Calculated properties

## C$_6$H$_6$N$_2$O [P2$_1$/c, no. 14]
r2SCAN+rVV10 results
electron effective mass for density of states calculations: 3.9 m_0
conduction band effective density of states N$_c$ at 300 K: 1.9e+20 cm^-3
gap to the next-higher conduction band: 0.00 eV
m$_h$*: 7.2 m_0
hole DOS effective mass: 7.1 m_0
effective valence band density of states (300 K): 4.8e+20 cm^-3

## NbEuBa$_2$O$_6$ [C2/c, no. 15]
r2SCAN results
electron effective mass for density of states calculations: 7.7 m_0
conduction band effective density of states N$_c$ at 300 K: 5.4e+20 cm^-3
energy of the next same-spin conduction band above the lowest conduction band: 0.00 eV
energy of the opposite-spin conduction band minimum above the CBM: 2.44 eV
m$_h$*: 3.8 m_0
hole DOS effective mass: 4.2 m_0